Simulation summary

gas-phase reaction SnFCl3 → SnFCl2 + Cl by PBE0-D3(BJ) => bond dissociation enthalpy (BDE) at 298 K 342.9 kJ/mol, ΔrS(298 K, 1 bar) 146 J/(mol K)
gas-phase reaction GeMe3(CF3) → GeMe2(CF3) + Me by ωB97M(2)//PBE0-D3(BJ) => bond dissociation enthalpy (BDE) at 298 K 349.2 kJ/mol